First-principles data

Crystal & Space group & Method & Remark & Energy of formation [eV per atom] \\
\hline
eta-Ti3N2 & R-3m & DFT-HSE06 & - & -1.62 \\
NiRuHfSc & F-43m, no. 216 & r2SCAN+rVV10 & - & -0.60 \\
Al4TaZr & F-43m, no. 216 & rev-vdW-DF2 & doubtful: it includes the strain energy of another functional's geometry & -0.34 \\
AgPtZr6 & Pm-3, no. 200 & DFT (LDA) & - & -0.34 \\
V3ScB8 & P6/mmm, no. 191 & PET-OMat-S (machine-learned potential) & - & -0.78 \\
Mo2Si3C5 & R3m, no. 160 & vdW-DF3-opt1 & - & 0.16 \\
Al2Ga2PAs3 & R3m, no. 160 & r2SCAN+D3(BJ)+SOC & doubtful: it includes the strain energy of another functional's geometry & -0.54 \\
Zn2Ru6SiGe3 & I4mm, no. 107 & DFT-r2SCAN & - & -0.25 \\